Computed values

[r²SCAN+rVV10] α-cristobalite SiO₂(101) surface with 4.9 single silanol groups per nm², band of the Si-O stretch of OH bonded to Si (mixed with the bend of OH bonded to Si; motion of the slab's own bonds; 4 modes per cell) at the reacting site before the step O-H* + GaMe3 → O-GaMe2* + CH4, 1.6 nm² per periodic cell (remark: such values missed their lab check in r2SCAN+rVV10): harmonic vibrational frequency (intensity-weighted average) = 915 cm⁻¹, harmonic vibrational frequency upon H-to-D isotopic substitution = 868 cm⁻¹
[PBEsol at r²SCAN's lattice] Si, (Niᵢ–C_{Si}) defect complex, charge 0, Cs symmetry, local vibrational mode: the 2nd highest of 3 found about its light atoms (remark: further local modes may be missing): harmonic vibrational frequency (64-site supercell, single k-point) = 583 cm⁻¹